DFT results

Y2SiSe (space group P4/mmm) was studied in HSEsol, where its bulk elastic modulus equals 81 GPa.

Within PET-OMAD-S (machine-learned potential), Ca2MgPAs (space group Cmc21) is found to have a bulk elastic modulus of 47 GPa.

HfTiOS (space group R3m) was studied in PBEsol, where its bulk elastic modulus equals 186 GPa.

Within PET-OMAD-S+D3(BJ) (machine-learned potential), LiMgBi (space group P63mc) is found to have a bulk elastic modulus of 36 GPa.

Within PBEsol, ordered BeCdZn0.5Hg0.5S3 (space group Cm, No. 8) is found to have a bulk elastic modulus of 69 GPa.

Within PBEsol, ordered Cs1.5K0.5LiP (space group Pm, No. 6) is found to have a bulk elastic modulus of 16 GPa.

Ta7Zr (space group P4/mmm, No. 123) was studied in PBEsol, where its bulk elastic modulus equals 186 GPa.

Within MACE-MPA-0 (machine-learned potential), BiAgCaSr (space group F-43m, No. 216) is found to have a bulk elastic modulus of 30 GPa.

Within PBEsol, Sn2CaTe3 (space group Immm, No. 71) is found to have a bulk elastic modulus of 45 GPa.

Within PET-OMat-S (machine-learned potential), Hf4LiCu (space group Cmmm) is found to have a bulk elastic modulus of 86 GPa.

FeRbO3 (space group R-3m, No. 166) was studied in MACE-MPA-0 (machine-learned potential), where its bulk elastic modulus equals 46 GPa.

ordered Mo0.5W0.5SiC2 (space group P3m1, No. 156) was studied in PET-OMAD-S (machine-learned potential), where its bulk elastic modulus equals 227 GPa.

Al4N3P (space group P-43m, No. 215) was studied in PBEsol, where its bulk elastic modulus equals 155 GPa.

BiSb7 (space group R3m, No. 160) was studied in r2SCAN, where its bulk elastic modulus equals 33 GPa.

Within PBEsol, Hf6MoWCo4 (space group I4/mmm) is found to have a bulk elastic modulus of 177 GPa.

CdBeSe2 (space group Pmn21, No. 31) was studied in PBEsol, where its bulk elastic modulus equals 61 GPa.

HfScN (space group P-6m2, No. 187) was studied in PBEsol, where its bulk elastic modulus equals 137 GPa.

Within HSE12s, Mg4RhAu (space group P4/mmm) is found to have a bulk elastic modulus of 67 GPa.

Within PET-OMAD-S (machine-learned potential), AlInN2 (space group Pmn21) is found to have a bulk elastic modulus of 160 GPa.

Within PET-OMAD-S (machine-learned potential), ZnYSr (space group I4/mmm, No. 139) is found to have a bulk elastic modulus of 30 GPa.

Within PBEsol, InAl2SbAs2 (space group P3m1) is found to have a bulk elastic modulus of 59 GPa.

Ba3SrAg4S6 (space group Cm) was studied in PET-OMAD-S (machine-learned potential), where its bulk elastic modulus equals 52 GPa.

Within PET-MAD-S 1.6 (machine-learned potential), MgZnAl4O8 (space group R3m) is found to have a bulk elastic modulus of 195 GPa.

ordered VSeBr0.25Cl0.75 (space group Cm, No. 8) was studied in rVV10, where its bulk elastic modulus equals 33 GPa.

Within HISS, CrW5 (space group P4/mmm, No. 123) is found to have a bulk elastic modulus of 336 GPa.

PdCoSi4 (space group R-3m, No. 166) was studied in PET-OMat-S (machine-learned potential), where its bulk elastic modulus equals 140 GPa.

Hg3CdZn2O6 (space group P1, No. 1) was studied in PBEsol, where its bulk elastic modulus equals 102 GPa.

ordered Na2AgBr0.5Cl2.5 (space group Cmmm, No. 65) was studied in PET-OMat-S+D3(BJ) (machine-learned potential), where its bulk elastic modulus equals 33 GPa.

Within PET-OMat-S (machine-learned potential), Cu3Ni2Mg (space group P6/mmm, No. 191) is found to have a bulk elastic modulus of 120 GPa.

Within PBEsol, BiSr2SbO6 (space group R-3, No. 148) is found to have a bulk elastic modulus of 125 GPa.

Within PBEsol, Ni4HfMg (space group F-43m, No. 216) is found to have a bulk elastic modulus of 174 GPa.

Within PBEsol, V2ZrTiN4 (space group Cmmm) (remark: not the ground state; doubtful) is found to have a bulk elastic modulus of 302 GPa.